Task: estimate the HSE06-D3(BJ)//r²SCAN+rVV10 with a ωB97M-V cluster correction result for the reaction Ge2H6(g) → GeH3* + GeH3* (dissociative adsorption) at the two atoms of one dimer (bare Ge and bare Ge) on otherwise H-covered Si0.5Ge0.5(001)-2×1, strained to the lattice of Si (−2.0%) (2.36 nm² cell) (remark: not checked against measurements; one random arrangement of the alloy; other bonds change too; the product isn't quite the equation's).
Answer: reaction energy with the separated reactants as the zero of energy, to the product -0.86 eV

Q: What does rev-vdW-DF2 give for loss of the cyclo-CCHCHCHCH ligand from Ni(cyclo-CCHCHCHCH)(CH2CHCH2)* to the Ni(111) surface, leaving Ni(CH2CHCH2)* (remark: this method puts whole depositions too far uphill)?
A: The reaction energy with each species adsorbed separately is 0.91 eV.